{"formula": "amorphous InGaZnO4 generated with a cooling rate of 3 K/ps", "case": "O atom (bonded to 1 In and 1 Ga at 1.77 to 2.01 Å), undefected host, quenched structure no. 7", "xc": "r2SCAN with semicore states", "remark": "such values missed their lab check; a learned potential made the glass", "¹⁷O quadrupole coupling C_Q (eQV_zz/h) [MHz]": 4.91}